Calculated properties

HSE06 on r²SCAN geometries predicts that a Ga atom (bonded to 4 O at 1.84 to 1.87 Å) in InGaZnO₄ (amorphous, quench rate = 270 K/ps) (no defects, quench #7) (remark: such values missed their lab check; a learned potential made the glass) has a nuclear quadrupole coupling constant C_Q of ⁷¹Ga of 20.7 MHz.
PBEsol gives the band of the bend of OH bonded to Si (the lower in wavenumber of 2 such; one mode per cell) at the reacting site after the step O-H* + SiMe3(NMe2) → O-SiMe2(NMe2)* + CH4 on amorphous SiO2 with 4.1 OH per nm² (1.5 nm² cell) (remark: such values missed their lab check in r2SCAN+rVV10; one small patch, and a learned potential made the glass; the product may have lower forms) a ν̃_harm of 1087 cm-1.
HSE06 predicts that oxygen vacancy with incorporated nitrogen near the interface between amorphous Al₂O₃ and the amorphous InGaZn₄O₇ beneath it (5.2 angstroms inside the Al₂O₃ (amorphous) from interface 1) (remark: one site in one model) has a total spin magnetisation in charge state +1 of 0.00 μ_B, a minimum bond length at the N atom (N–O bond), charge state +1 of 1.54 Å and an IAO-based partial atomic charge on N at total charge +1 of -0.67 e.
HSE06 gives a boron dopant on a carbon site in 4H-SiC (P6₃mc) (4H polytype, charge +1, spin 1, on the quasi-cubic site of C, about Cs symmetry, nucleus: B with 4 Si at 1.93 to 2.01 Å, part of the defect and with the most spin) (remark: the ground state is unsure) an e²qQ/h for ¹¹B of -1.96 MHz, an EFG asymmetry (Vxx − Vyy)/Vzz of 0.10, a spin density integrated over the atom's Voronoi cell of 0.582 electrons, a s-projected spin magnetization within the atom's PAW sphere of 0.016 electrons and a PAW-sphere p spin population of the atom of 0.338 electrons.